Simulation summary

With r2SCAN, we obtain for α-B in R-3m (at 7.5 GPa) a C$_{33}$ of 676.3 GPa, a C$_{44}$ of 227.7 GPa, a Voigt-Reuss-Hill Poisson ratio ν$_{VRH}$ of 0.147, a polycrystalline longitudinal elastic wave velocity v$_l$ of 14.54 km s⁻¹, a transverse elastic wave velocity in the polycrystal of 9.353 km s⁻¹ and a θ$_D$ from the mean sound velocity of 1599 K. In experiments on B (phase not stated) at ambient pressure, the Poisson's ratio is 0.21, the longitudinal speed of sound is 14.2 km/s (ceramic, ultrasonic velocity), the transverse speed of sound is 9 km/s and the Debye temperature is 1220 K (calorimetric, Debye fit near T = 0.3 theta).
With PBEsol, we obtain for MgHg2Zn5Se8 in P3m1 a C$_{33}$ of 105.1 GPa, a C$_{44}$ of 18.36 GPa, a Voigt-Reuss-Hill Poisson ratio ν$_{VRH}$ of 0.335, a polycrystalline longitudinal elastic wave velocity v$_l$ of 3.821 km s⁻¹, a transverse elastic wave velocity in the polycrystal of 1.903 km s⁻¹ and a θ$_D$ from the mean sound velocity of 219.4 K.